Simulation summary

* SnGeO4 in Cmmm, no. 65, (001)-plane biaxial strain: +2%: PBEsol (remark: doubtful) mean electronic relative permittivity 4.777
* AgInI2 in I4/mcm, no. 140, (110)-plane biaxial strain: +1%: HSE06@PBE theoretical band gap 1.36 eV
* HgZnSeTe in R3m: PET-MAD-S 1.6 (machine-learned potential) volume 29.0 Å³ per atom
* Sn3SiO8 in Immm, +2.25% biaxial strain in the (001) plane: PBEsol longest distance from O to its first shell of neighbours 2.077 Å, strain normal to the (001) plane -1.049 %
* Ga4Al3P7 in R3m: PET-MAD-S 1.6 (machine-learned potential) bulk modulus 79 GPa
* zinc-blende tin monocarbide: LDA volume 15.5 Å³ per atom
* SrCaO2 in R-3m, no. 166, +2.4% uniaxial deformation along [0001]: LDA volume 14.9 Å³ per atom
* GeSiO4 in P2_1, no. 4, (001)-plane biaxial strain: +1%: LDA lattice constant a 4.942 Å, lattice constant b 4.969 Å, lattice constant c 6.879 Å, density 3.238 g/cm³, mean distance to the nearest neighbour 1.658 Å, shortest distance from O to its first shell of neighbours 1.612 Å
* fcc gold, (001)-plane biaxial strain: -0.8%: EAM (force field) energy relative to the unstrained cell 0.647 meV/atom, mean in-plane stress, positive in tension -0.802 GPa
* TaNbC2 in P-6m2, no. 187, (0001)-plane biaxial strain: +1.6%: PBEsol density of states within about 0.2 eV of the Fermi level 0.435 states/eV per atom, mean Fermi velocity 6.261 10⁵ m/s, energy relative to the unstrained cell 10.62 meV/atom, mean in-plane stress, positive in tension 8.639 GPa
* InGaAl2O6 in R3, -3.6% biaxial strain in the (0001) plane, other dimensions held: MACE-MPA-0 (machine-learned potential) energy relative to the unstrained cell 46.37 meV/atom, mean in-plane stress, positive in tension -22.59 GPa
* CSi7 in Pmm2, no. 25: SevenNet-l3i5 (machine-learned potential) elastic Debye temperature 558.8 K
* Bi5Sb3Se12 in Pm, no. 6: MACE-MPA-0+D3(BJ) (machine-learned potential) (remark: without LO-TO splitting) top optical phonon 198 cm⁻¹
* In5PAs4 in I-4m2, no. 119: PBEsol volume 27.6 Å³ per atom
* L12 ScPt3 in Pm-3m, no. 221: PET-OMat-S (machine-learned potential) shear modulus (Hill average) 82.05 GPa, Young's modulus (Hill average) 215.9 GPa, elastic constant C11 268.9 GPa, elastic constant C12 158.6 GPa, elastic constant C44 107.1 GPa, Poisson's ratio (Hill average) 0.316
* InAlS3 in P6_3/mmc, no. 194: PBEsol density 3.872 g/cm³, mean distance to the nearest neighbour 2.415 Å, lattice constant a 3.937 Å, lattice constant c 15.21 Å, mean distance from the S site to its first shell of neighbours 2.340 Å